Computed values

With harmonic transition-state theory on optB88-vdW//rev-vdW-DF2, we obtain for the dissociation of adsorbed IrF₃ into adsorbed IrF₂ and F on the Al/Ir-terminated IrAl(110) surface (remark: the same calculation in rev-vdW-DF2 missed its lab check on barriers; further bonds break past the saddle) a log₁₀ of the forward rate constant kf (s⁻¹) at 200 °C of 8.5, a log₁₀ of the forward rate constant kf (s⁻¹) at 300 °C of 9.5, a log₁₀ of the forward rate constant kf (s⁻¹) at 400 °C of 10.1 and a log10(k_rev/s⁻¹) at 300 °C, per site at unit coverages of 7.2.
Calculations on splitting of chemisorbed Ru(PF₂) into a ruthenium adatom and adsorbed PF₂ on Ru(0001) with harmonic transition-state theory on rev-vdW-DF2 (remark: this method missed its lab check on barriers; the saddle has no imaginary mode on a rigid slab) yield a log₁₀ of the forward rate constant kf (s⁻¹) at 200 °C of 7.7, a log₁₀ of the forward rate constant kf (s⁻¹) at 300 °C of 8.5, a log₁₀ of the forward rate constant kf (s⁻¹) at 400 °C of 9.1 and a log10(k_rev/s⁻¹) at 300 °C, per site at unit coverages of 7.5.
Calculations on the reaction CO2* → CO* + O* on Ir(111) precovered with 5.8 O per nm² (1.03 nm² cell) with harmonic transition-state theory on optB88-vdW//rev-vdW-DF2 (remark: the same calculation in rev-vdW-DF2 missed its lab check on clean surfaces' barriers; the barrier may be too high, as the path starts above the reactants' lowest state) yield a log₁₀ of the forward rate constant kf (s⁻¹) at 200 °C of 0.9, a log₁₀ of the forward rate constant kf (s⁻¹) at 300 °C of 2.6, a log₁₀ of the forward rate constant kf (s⁻¹) at 400 °C of 3.9, a log10(k_rev/s⁻¹) at 300 °C, per site at unit coverages of 2.8 and a decadic logarithm of the reactive sticking coefficient at 300 °C in the absence of blocking by the layer of -8.9.
Calculations on transfer of one H atom from adsorbed cyclo[CH(SiH₂)CHCHCHCH] to the surface, giving cyclo[CH(SiH)CHCHCHCH]*, on the silicon-terminated (111) facet of NiSi₂ with harmonic transition-state theory on rev-vdW-DF2 (remark: this method missed its lab check on barriers; the saddle has no imaginary mode on a rigid slab; the barrier may be too low, as DFT didn't follow the whole path) yield a log₁₀ of the forward rate constant kf (s⁻¹) at 200 °C of 3.5, a log₁₀ of the forward rate constant kf (s⁻¹) at 300 °C of 5.1, a log₁₀ of the forward rate constant kf (s⁻¹) at 400 °C of 6.2 and a log10(k_rev/s⁻¹) at 300 °C, per site at unit coverages of 5.2.
Calculations on N(CH₃)₂ ligand loss from Al(N(CH₃)₂)Br* to give AlBr* and N(CH₃)₂* on the Al-terminated (110) surface of Al₃Ta with harmonic transition-state theory on r2SCAN+rVV10//rev-vdW-DF2 (remark: the same calculation in rev-vdW-DF2 missed its lab check on barriers) yield a log₁₀ of the forward rate constant kf (s⁻¹) at 200 °C of 0.0, a log₁₀ of the forward rate constant kf (s⁻¹) at 300 °C of 2.3 and a log₁₀ of the forward rate constant kf (s⁻¹) at 400 °C of 4.0.
Calculations on the reaction SiI2N(CH3)2* → N(CH3)2* + SiI2* on Si-terminated tetragonal WSi2(112) with harmonic transition-state theory on optB88-vdW//rev-vdW-DF2 (remark: the same calculation in rev-vdW-DF2 missed its lab check on barriers) yield a log₁₀ of the forward rate constant kf (s⁻¹) at 200 °C of 12.1, a log₁₀ of the forward rate constant kf (s⁻¹) at 300 °C of 12.3 and a log₁₀ of the forward rate constant kf (s⁻¹) at 400 °C of 12.4.
With harmonic transition-state theory on RPBE//rev-vdW-DF2, we obtain for the elementary step CH₃CH(CH₃)O* + NH₃* → CH₃CH(CH₃)OH* + NH₂* on N/Ti-terminated TiN(100) (remark: the saddle has no imaginary mode on a rigid slab) a log10 of the forward reaction rate per site in s⁻¹ at unit coverages and 200 °C of 3.3, a log10 of the forward reaction rate per site in s⁻¹ at unit coverages and 300 °C of 5.1 and a log10 of the forward reaction rate per site in s⁻¹ at unit coverages and 400 °C of 6.0.
Calculations on the SiBr₃CH₃* fragmentation step giving SiBr₃* + CH₃* on an W(110) slab with harmonic transition-state theory on optB88-vdW//rev-vdW-DF2 (remark: the same calculation in rev-vdW-DF2 missed its lab check on barriers; the path may rise further; only an estimate, as no saddle converged; further bonds break past the saddle) yield a log₁₀ of the forward rate constant kf (s⁻¹) at 200 °C of 11.4, a log₁₀ of the forward rate constant kf (s⁻¹) at 300 °C of 11.6, a log₁₀ of the forward rate constant kf (s⁻¹) at 400 °C of 11.8, a log10(k_rev/s⁻¹) at 300 °C, per site at unit coverages of -2.2 and a log10 of the reactive uptake coefficient per gas-surface collision at T = 300 °C of 0.0.
With harmonic transition-state theory on rev-vdW-DF2, we obtain for the reaction Al(acac)(CH3)* → Al(CH3)* + acac* on Ni(111) (acac: acetylacetonate) (remark: this method missed its lab check on barriers) a log₁₀ of the forward rate constant kf (s⁻¹) at 200 °C of 1.7, a log₁₀ of the forward rate constant kf (s⁻¹) at 300 °C of 3.7, a log₁₀ of the forward rate constant kf (s⁻¹) at 400 °C of 5.1 and a log10(k_rev/s⁻¹) at 300 °C, per site at unit coverages of 11.0.
Calculations on NH₂* dissociation to NH* + H* over the hexagonal MoSi₂(101̄1) surface with Si termination with harmonic transition-state theory on r2SCAN+rVV10//rev-vdW-DF2 (remark: the same calculation in rev-vdW-DF2 missed its lab check on barriers) yield a log₁₀ of the forward rate constant kf (s⁻¹) at 200 °C of -0.7, a log₁₀ of the forward rate constant kf (s⁻¹) at 300 °C of 1.8, a log₁₀ of the forward rate constant kf (s⁻¹) at 400 °C of 3.5 and a log10(k_rev/s⁻¹) at 300 °C, per site at unit coverages of 2.5.
Calculations on the reaction Mo(N(CH3)2)2(NH)* → Mo(N(CH3)2)2* + NH* on Mo/N-terminated β-Mo2N(001) with harmonic transition-state theory on optB88-vdW//rev-vdW-DF2 (remark: the same calculation in rev-vdW-DF2 missed its lab check on barriers) yield a log₁₀ of the forward rate constant kf (s⁻¹) at 200 °C of 2.0, a log₁₀ of the forward rate constant kf (s⁻¹) at 300 °C of 4.1, a log₁₀ of the forward rate constant kf (s⁻¹) at 400 °C of 5.5 and a log10(k_rev/s⁻¹) at 300 °C, per site at unit coverages of 1.4.
With harmonic transition-state theory on RPBE//rev-vdW-DF2, we obtain for CH₃CCH* → CH₃CC* + H* on the Al-terminated Al₃Ti(110) surface a log₁₀ of the forward rate constant kf (s⁻¹) at 200 °C of 7.3, a log₁₀ of the forward rate constant kf (s⁻¹) at 300 °C of 8.5, a log₁₀ of the forward rate constant kf (s⁻¹) at 400 °C of 9.3, a log10(k_rev/s⁻¹) at 300 °C, per site at unit coverages of 12.8 and a log10 of the reactive uptake coefficient per gas-surface collision at T = 300 °C of -0.3.
With harmonic transition-state theory on optB88-vdW//rev-vdW-DF2, we obtain for the Mo(CO)(NO)* fragmentation step giving Mo(NO)* + CO* on an Mo(321) slab (remark: the same calculation in rev-vdW-DF2 missed its lab check on barriers; a lower path, on which other bonds change too, may exist) a log₁₀ of the forward rate constant kf (s⁻¹) at 200 °C of 4.7, a log₁₀ of the forward rate constant kf (s⁻¹) at 300 °C of 6.2 and a log₁₀ of the forward rate constant kf (s⁻¹) at 400 °C of 7.2.
With harmonic transition-state theory on optB88-vdW//rev-vdW-DF2, we obtain for the elementary step Al(CH₃CH(CH₂)CH₃)3I* → Al(CH₃CH(CH₂)CH₃)3* + I* on the Al termination of θ-CuAl₂(001) (remark: the same calculation in rev-vdW-DF2 missed its lab check on barriers) a log₁₀ of the forward rate constant kf (s⁻¹) at 200 °C of 8.2, a log₁₀ of the forward rate constant kf (s⁻¹) at 300 °C of 9.0, a log₁₀ of the forward rate constant kf (s⁻¹) at 400 °C of 9.6 and a log10(k_rev/s⁻¹) at 300 °C, per site at unit coverages of 9.0.
With harmonic transition-state theory on r2SCAN+rVV10//rev-vdW-DF2, we obtain for dissociation of adsorbed SiC into C* and Si* on Rh(211) (remark: the same calculation in rev-vdW-DF2 missed its lab check on barriers; the slab's lower magnetic state isn't used) a log₁₀ of the forward rate constant kf (s⁻¹) at 200 °C of 7.5, a log₁₀ of the forward rate constant kf (s⁻¹) at 300 °C of 8.5, a log₁₀ of the forward rate constant kf (s⁻¹) at 400 °C of 9.2 and a log10(k_rev/s⁻¹) at 300 °C, per site at unit coverages of -1.2.
Calculations on SiF₃N(CH₃)₂* → SiF₂N(CH₃)₂* + F* on the Si-terminated TaSi₂(101̄2) surface with harmonic transition-state theory on optB88-vdW//rev-vdW-DF2 (remark: the same calculation in rev-vdW-DF2 missed its lab check on barriers; DFT didn't follow the whole path) yield a log₁₀ of the forward rate constant kf (s⁻¹) at 200 °C of 5.0, a log₁₀ of the forward rate constant kf (s⁻¹) at 300 °C of 6.1, a log₁₀ of the forward rate constant kf (s⁻¹) at 400 °C of 6.8, a log10(k_rev/s⁻¹) at 300 °C, per site at unit coverages of 0.7 and a log10 of the reactive uptake coefficient per gas-surface collision at T = 300 °C of -6.0.